Calculations on the (11-20) surface of CdZnO2 (P3m1) (6.8 Å film) with PBEsol yield a CBM depth below vacuum of 4.94 eV.

With TPSS, we obtain for the (110) facet of NbAs (No. 109) (film 8.5 angstroms in thickness) a CBM depth below vacuum of 3.93 eV.